Computed values

Compound; Symmetry; Case; Theory; Theoretical minimum vertical band gap [eV]; experiment
cubic Hf3N4; I-43d; uniaxial strain ∥ [110]: +3%; r2SCAN; 1.358; "unstrained Hf3N4 (cubic Th3P4 type, I-43d): band gap 1.8 eV (nearly direct; spectroscopy combined with theory, soft X-ray spectroscopy)"